Formula & Symmetry & Case & Method & Result \\
\hline
HfTi3Co2Au2 & No. 8 & at 5 GPa & PBEsol & density of states within about 0.4 eV of the Fermi level 0.865 states/eV per atom \\
CaPbMo2O8 & No. 82 & - & HSE06 & electron effective mass 1.88 m_e \\